## clean (0001) surface of ruthenium, HfCl4 adsorbed on a full inhibitor layer of pyridine (bound by pyridine → pyridine*; 2.5 per nm²), less one molecule per cell,, 1.57 nm² supercell
r²SCAN+rVV10 results
shortest distance from the molecule's Cl to the surface's Ru: 2.49 Å
shortest distance from the molecule's Hf to the surface's Ru: 2.52 Å
z-position of the precursor Hf relative to the top heavy atom of the undisturbed layer: 0.1 Å
sum of the Bader net atomic charges over the adsorbed molecule: -0.51 e

## elementary step BH$_2$Cl* + * → BH$_2$* + Cl* on Mo(110)
rev-vdW-DF2 results
remark: not checked against measurements
reaction energy for separately adsorbed reactants and products: -0.92 eV

## hydroxyl-terminated α-Al$_2$O$_3$(0001) (15.3 μ-OH/nm²), band of the bend of CH bonded to two C and Hf (the 5th highest in wavenumber of 8 such; 2 modes per cell) at the reacting site after the step O-H* + Hf(MeCp)2Me(OMe) → O-Hf(MeCp)2(OMe)* + CH4, cell area 1.4 nm²
rev-vdW-DF2 results
remark: not checked against measurements; the product may have lower forms
IR intensity per cell from the dynamic dipole normal to the surface: 1.5 km/mol

## pristine platinum (111) substrate, surface Pt atom (bonded to 9 Pt, and to Ru of the adsorbate; level with the adsorbate-free surface's top heavy atom) beside the adsorbed product of the step Ru(dmbd)(CO)3 → Ru(dmbd)(CO)2* + CO* (dmbd = 2,3-dimethylbutadiene), adsorbed at an areal density of 0.94/nm²
r²SCAN+rVV10 results
remark: the program warned about the relaxation's electronic state; the product may have lower forms
minimum bond distance r$_{min}$(Pt–Pt): 2.70 Å
maximum Pt–Pt bond length: 2.98 Å
Pt–Ru bond length to the adsorbate: 2.59 Å

## ordered Hf$_{0.5}$Zr$_{0.5}$O$_2$ (Pc, no. 7), nearest-neighbor N$_\text{O}$–W$_\text{Hf}$ pair, polar orthorhombic phase, Hf and Zr in alternate (001) planes, charge +1, at a 3-fold site of O, C1 symmetry, local vibrational mode: the only one, mainly a stretch of W-N
PBEsol at r²SCAN's lattice results
remark: its lab check passed, but had no case like this
harmonic vibrational frequency: 959 cm-1

## the gas-phase oxidative addition PtCl2(CO) + N2H4 → Pt(NH2)2Cl2(CO)
ωB97X-D3(BJ) results
nitrogen–nitrogen distance for the ruptured bond in the reaction product: 3.27 Å
Mayer bond order of the broken N–N bond in the product: 0.11
Pt-N distance (shorter new bond in the product): 1.90 Å
Pt-N Mayer bond order (shorter new bond in the product): 1.07
Pt-N distance (longer new bond in the product): 2.02 Å
Pt-N Mayer bond order (longer new bond in the product): 0.93

## reaction HMe-amd* → Me-amd* + H* on Al/Ir-terminated IrAl(110), HMe-amd: N,N'-dimethylacetamidine, Me-amd: N,N'-dimethylacetamidinate
rev-vdW-DF2 results
length of the breaking N-H bond in the transition state: 1.28 Å
TS imaginary mode frequency with a frozen slab (absolute value): 1019 cm-1
net charge on the adsorbate at the saddle point (Bader partitioning): -0.25 e
zero-point vibrational energy correction to the forward reaction barrier: -0.17 eV

## adsorbate layer of CH$_3$O on Si-terminated C54-type TiSi$_2$(111), surface cell area 1.36 nm²
rev-vdW-DF2 results
remark: not checked against measurements
mean formation energy per adsorbate at 0.7 per nm², referenced to CH$_4$(g), H$_2$O(g) and H$_2$(g): 0.12 eV

## the reaction CCCCC* → CCCC* + C* on Co/Si-terminated CoSi(100)
r²SCAN+rVV10//rev-vdW-DF2 results
remark: the same calculation in rev-vdW-DF2 missed its lab check; the saddle has no imaginary mode on a rigid slab; the barrier may be too low, as DFT didn't follow the whole path; the slab's lower magnetic state isn't used
transition-state energy relative to the adsorbed reactant: 1.38 eV

## transition state in the aqueous cleavage of the W-O bond of WO2(OH)-OWO2OH (a cluster model of WO3) by acid hydrolysis with H3O⁺, 3 further explicit waters, etchant at 1 mol/L, hydrolysis; at this point: W-O breaks
ωB97M-V/SMD//B3LYP-D4 results
W–O(leaving group) Wiberg bond index: 0.04
IAO atomic charge at the W centre: 2.09 e
IAO partial charge of the leaving oxygen atom: -0.77 e

## SiO$_2$(101) surface (α-cristobalite) bearing 4.9 OH/nm² as single silanols, reaction O-SiH(NMe2)2* + H2O → O-SiH(NMe2)(OH)* + HNMe2 (co-reactant's ligand exchange; following O-H* + SiH(NMe2)3 → O-SiH(NMe2)2* + HNMe2; the grafted Si is bonded to one O of the surface), 1.63 nm² surface cell
transition-state theory on ωB97M-V//r²SCAN+rVV10 with a CCSD(T) cluster correction results
remark: r2SCAN+rVV10 missed its lab check on barriers; a higher saddle may lie on the way
log10 of the rate coefficient in s⁻¹ for crossing the barrier out of the adsorbed state at 300 °C: 3.9
log10 of the rate coefficient in s⁻¹ for crossing the barrier out of the adsorbed state at 400 °C: 5.1

## gas-phase dissociation ZnMe2(NCMe)⁺ → ZnMe(NCMe) + CH3⁺, NCMe: acetonitrile
ωB97M-V//ωB97X-D3(BJ) results
remark: not checked against measurements
reaction energy for dissociation at 0 K: 5.35 eV

## β-Ga$_2$O$_3$:Hf (C2/m) with [Hf] = 1.6×10²¹ cm⁻³ (4.17% of the Ga sites), ordered array of neutral impurities, 6 nearest-neighbor O, pure host's r2SCAN lattice, local symmetry C$_s$, spin-orbit coupling neglected
TASK on r²SCAN geometries results
remark: not checked against measurements
number of conduction electrons per impurity atom: 1

## gaseous Y(EtCp)⁻, anion of: (ethylcyclopentadienyl)yttrium
ωB97M-V//ωB97X-D3(BJ) results
spin multiplicity of the ground state: 2

## an isolated pair of neutral P and Y atoms, lowest electronic state found, head-on collision, by centre-of-mass energy
scalar-relativistic LDA results
remark: not checked against measurements
distance of closest approach r$_0$ at E = 1 eV: 1.751 Å
distance of closest approach r$_0$ at E = 3 eV: 1.680 Å
distance of closest approach r$_0$ at E = 10 eV: 1.520 Å
distance of closest approach r$_0$ at E = 30 eV: 1.297 Å
distance of closest approach r$_0$ at E = 100 eV: 1.030 Å
distance of closest approach r$_0$ at E = 300 eV: 0.766 Å

## first transition state in the aqueous cleavage of the Si-N bond of Si(NH2)3-NHSiH3 (a cluster model of silicon nitride) by water (helped by acetic acid), 3 further explicit waters, etchant at 1 mol/L, associative path; at this point: Si-O forms
ωB97M-V/SMD//B3LYP-D4 results
Si–N(leaving group) Wiberg bond index: 0.78
IAO atomic charge at the Si centre: 1.74 e
IAO partial charge of the leaving nitrogen atom: -1.20 e
Si-O WBO (bond being formed): 0.17

## first intermediate in the aqueous cleavage of the Si-N bond of Si(NH2)F2-NHSiH3 (a cluster model of silicon nitride) by water, 3 further explicit waters, in pure water, associative path; at this point: adduct
ωB97M-V/SMD//B3LYP-D4 results
Si–N(leaving group) Wiberg bond index: 0.77
IAO atomic charge at the Si centre: 1.89 e
IAO partial charge of the leaving nitrogen atom: -1.19 e
WBI(Si–O, new bond): 0.39

## gaseous tetramethylethylenediamine (tmeda), N atom (bonded to 3 C; one of 2 alike), isolated gas-phase molecule
r²SCAN ΔSCF on r²SCAN+rVV10 geometries results
N 1s XPS binding energy on the vacuum scale with single-line experimental calibration: 404.56 eV
ΔBE(N 1s) vs. gas-phase NH$_3$ (reference N bonded to 3 H): -0.96 eV
initial-state N 1s chemical shift referenced to N bonded to 3 H atoms in the free NH$_3$ molecule: 0.48 eV
electronic relaxation part of the nitrogen 1s XPS shift, referenced to N attached to 3 H in NH$_3$ vapour: -1.44 eV

## dissociative electron attachment to gas-phase WO$_2$Cl yielding WOCl⁻ + O
B2GP-PLYP-D3(BJ)//ωB97X-D3(BJ) results
remark: not checked against measurements; a ground state's spin is unsure
thermodynamic threshold (T = 0 K): 5.45 eV

## Al(C$_2$H$_5$)I$_2$ adsorbed on the Al/Sc termination of Al$_3$Sc(111)
r²SCAN+rVV10//rev-vdW-DF2 results
remark: the same calculation in rev-vdW-DF2 missed its lab check; some starts fell apart, so it may be short-lived
adsorption energy E$_{ads}$ (negative = bound): -2.41 eV
formation energy referenced to solid Al and gas-phase CH$_4$, HI and H$_2$: -2.87 eV

## low-density amorphous InGaZnO$_4$ (4.75 g/cm³), O atom (bonded to 1 In and 2 Ga; 3.09 Å from the defect) at an O vacancy (charge +2; the missing O was bonded to 1 In and 2 Ga; nearest metals Ga at 1.9 Å, Ga at 2.0 Å, In at 2.4 Å, Ga at 3.3 Å and Ga at 3.5 Å)
LAK on r²SCAN geometries results
remark: such values missed their lab check; a learned potential made the glass
¹⁷O C_Q: 5.72 MHz

## aqueous half-reaction [Ce(C4H4O6)(H2O)6]²⁺ + e⁻ ⇌ [Ce(C4H4O6)(H2O)6]⁺, ligand, in any protonation state: L-tartrate
ωB97M-V/SMD//B3LYP-D4 with no outer waters and a literature proton hydration energy results
remark: this method missed its lab check; the method's mean absolute error on like measurements is 0.49 V
standard electrode potential vs SHE: 2.12 V

## zinc-blende GaAs (F$\bar{4}$3m, no. 216), Ru$_\text{Ga}$ defect, total magnetic moment 0 μB for q = +1 and 1 μB for q = 0
DD-r²SCAN results
(+1/0) donor level above the valence band: 0.63 eV
(+1/0) donor level below the conduction band: 0.72 eV

## gaseous CFBr2, name: dibromofluoromethyl radical
CCSD(T)//ωB97X-D3(BJ) results
remark: not checked against measurements
ionisation energy (vertical): 8.79 eV
vertical first electron affinity: 0.93 eV
adiabatic electron affinity (AEA): 2.38 eV
first VDE of the corresponding monoanion: 3.48 eV

## fluorinated β-Ga2O3(010), with 11.6 F per nm², reaction Ga* + 3 F* + 2 HBr(g) → Ga vacancy + GaFBr2(g) + 2 HF(g) at a top Ga atom (originally bonded to 3 F and 2 O), 1.37 nm² cell
HSE06-D3(BJ)//r²SCAN+rVV10 results
remark: r2SCAN+rVV10 missed its lab check on which materials etch; the surface is metastable, as it has a lower form
ΔE$_{rxn}$ per atom removed (overall reaction): 3.12 eV

## wurtzite GaN, Mo$_\text{i}$ defect, total magnetic moment 0 μB for q = +4 and 1 μB for q = +3, metastable configuration at q = +3
r²SCAN + one-dimensional multiphonon theory with HSE06 coupling results
remark: a lower electronic state was found; the repulsion is overstated; such values missed their lab check badly, and real capture can be far faster
direct multiphonon hole capture cross-section at room temperature, charge state +3: 2.9e-22 cm²

## amorphous In-Ga-Zn oxide (In:Ga:Zn = 3:1:2), O atom (neighbours Ga at 1.90 Å (which has 4 O), Zn at 1.96 Å (3 O), Zn at 2.08 Å (4 O), In at 2.26 Å (5 O); 2.98 Å from the defect) at an O vacancy (charge +2; the missing O was bonded to 1 In and 2 Zn; nearest metals Zn at 2.2 Å, In at 2.6 Å, Zn at 2.9 Å, Zn at 3.2 Å and In at 3.2 Å)
r²SCAN with a full core hole results
remark: such values missed their lab check; a learned potential made the glass
O K-edge XANES onset shift (same atom, with defect minus without): 0.31 eV
ΔE$_{centroid}$ (O K-edge XAS, relative to the same atom without the defect): 0.02 eV

## an O vacancy with added S near the interface of amorphous Al2O3 on amorphous InGaZnO4, 5.1 Å into the amorphous Al2O3 from interface 1
r²SCAN results
remark: one site in one model; a nearby site is lower; a lower state of another sort isn't counted; a lower structure may be missing; not checked against measurements
passivation reaction energy (negative if exothermic) exchanging atoms with orthorhombic S8 (Fermi level at mid-gap of amorphous InGaZnO4): 0.89 eV
passivation reaction energy using H$_2$S as the source and giving off H$_2$ (negative for exothermic), with E$_F$ at mid-gap of amorphous InGaZnO$_4$: 1.17 eV

## amorphous Ta2O5 with 4.7 OH per nm², MoCl5 adsorbed on a full inhibitor layer of ethanol (bound by EtOH + OH* → C2H5O* + H2O; 4.7 per nm²), 1.27 nm² cell
transition-state theory on HSE06-D3(BJ)//r²SCAN+rVV10 results
remark: not checked against measurements; it binds more strongly between the inhibitors; one patch of a glass that a learned potential made; rates may be too high at low temperature; the slab has a lower form; with estimated vibrations
log10 of the first-order rate constant for molecular desorption in s⁻¹ at 250 °C: 11.5
log10 of the first-order rate constant for molecular desorption in s⁻¹ at 400 °C: 12.7

## H/Ir(111) with 3.9 H atoms nm⁻² adsorbed on the originally clean surface, reaction H(g) → H(surface), 0.76 nm² surface cell
rev-vdW-DF2//r²SCAN+rVV10 results
remark: r2SCAN+rVV10 missed its lab check
coverage-averaged reaction energy, 0 → this coverage: -2.94 eV

## diamond cubic Si (Fd-3m), Al on Si's site next to interstitial Fe, charge 0, spin 3/2, about Cs symmetry, nucleus: Si with 4 Si at 2.32 to 2.39 Å and 1 Fe at 2.50 Å, 2.5 Å from the atom with the most spin
r²SCAN on HSE06 geometries results
Voronoi spin population of the atom: 0.016 electrons

## 4H-SiC:Sn (P63mc, [Sn] = 1.0×10²¹ cm⁻³, 2.08% of C sites), periodic supercell, dopant charge state q = 0, h site next to 4 Si, undoped r2SCAN cell parameters, site point group 3m, SOC not included
HSE06 on r²SCAN geometries results
remark: not checked against measurements; another form is close in energy, and other methods may prefer it; the valence band edge is ill-defined
doping shift ΔE$_v$ of the lowest-energy component of the split VB edge: -0.238 eV
spectral weight of the lowest VBM-derived level: 69 %
doping-induced shift of the second-lowest VBM-derived level: 0.815 eV
second-lowest-sublevel spectral weight of the split valence band edge E$_v$: 26 %